Calculated properties

Compound & Symmetry & Case & Functional & Remark & Result \\
\hline
D022 VPd3 & I4/mmm & Ti substituting for V, 1 in 8 & r²SCAN+D3(BJ)-ATM & doubtful & total magnetization of the cell 8.256 μ_B \\
chalcopyrite CdSnAs$_{2}$ & - & Te substituting for Cd (Te$_{Cd}$), 1/8 substitution & PET-OMat-S (machine-learned potential) & - & substitution energy 1.71 eV \\
SrMg2In9 & P4/mmm & neutral Sr-on-In antisite (site 3 of 4), 24-atom cell, from the pure elements & r²SCAN+D3(BJ)-ATM+SOC & - & formation enthalpy -0.54 eV \\
BaNi2Ge & P63/mmc & - & DFT-PBEsol & - & density of states within about 0.2 eV of the Fermi energy 0.785 states/eV per atom; Voigt–Reuss–Hill shear modulus 29.63 GPa; Hill-averaged Young's modulus 78.65 GPa; second-order elastic constant C$_{11}$ 171.3 GPa; second-order elastic constant C$_{12}$ 67.38 GPa; second-order elastic constant C$_{13}$ 31.13 GPa \\
Nb4Ir5 & I4/mmm & - & TM & doubtful: it includes the strain energy of another functional's geometry & formation energy -0.49 eV per atom \\
Cl5 Cs2 Nb1 O1 & I4mm, #107 & Se substituting for Cl (Se$_{Cl}$) (site 1 of 2), 1/20 substitution & SevenNet-0 (machine-learned potential) & - & substitution energy 2.22 eV \\
Cd1 Se3 Zn2 & Cc, #9 & - & DFT-r2SCAN & - & lattice constant a 7.117 Å; unit-cell parameter b 12.37 Å; c lattice constant 7.096 Å \\
Cu4 Ge2 Mn3 & P$\bar{6}$2m, #189 & (10$\bar{1}$0) slab, film thickness 12.0 Å & DFT-HSE06 & - & calculated bandgap energy 0.00 eV \\
Cu4 Ge1 Si1 & Imma, #74 & - & DFT (LDA) & - & density of states within about 0.4 eV of the Fermi energy 0.326 states/eV per atom \\
Co2 Hf3 Si4 & C2/m, #12 & - & HSE03 & - & calculated bandgap energy 0.00 eV \\
Pd7SnGe2 & Fmmm & Pt substituting for Pd (11-fold site), 1 in 21 & r²SCAN+SOC & - & density of states within about 0.4 eV of the Fermi energy 0.320 states/eV per atom \\
Al5 Co1 & P$\bar{3}$m1, #164 & (11$\bar{2}$0) slab, film thickness 8.4 Å & DFT (LDA) & - & net magnetic moment μ 0.07 Bohr magnetons per atom \\
N2 Ti3 Zn1 & P6$_{3}$/mmc, #194 & - & DFT-HSE06 & - & density of states within about 0.4 eV of the Fermi energy 0.367 states/eV per atom \\
Bi1 Ga2 Ir4 Nb4 Sb1 & I$\bar{4}$, #82 & - & MACE-MPA-0+D3(BJ) (machine-learned potential) & - & polycrystalline transverse sound velocity 2.346 km s⁻¹; Debye characteristic temperature from elastic data 292.6 K \\
Fe1 Pd4 Pt4 & I4/mmm, #139 & (110) slab, film thickness 17.4 Å & DFT-HSE06 & - & calculated bandgap energy 0.00 eV \\
BaCaGa2Si2 & P63/mmc & neutral Ga vacancy, 36-atom cell, from the pure elements & PET-MAD-S 1.6 (machine-learned potential) & - & formation enthalpy 1.32 eV \\